Calculated properties

Mo3S4Se2 (space group Cm), sheet, 2 layers by HSE06@PBE (remark: doubtful) -> ionization energy 5.46 eV
ZrSnSSe3 (space group Cm), nanosheet, 2 layers by LDA (remark: doubtful) -> ionization energy 6.14 eV
Al5PAs3Sb (space group Imm2), (010) face, 4.1 Å film by HSE06 -> ionization energy 5.51 eV
Pb4SnSe5 (space group R-3m), (11-20) face, 4.4 Å film by LDA -> ionization energy 4.97 eV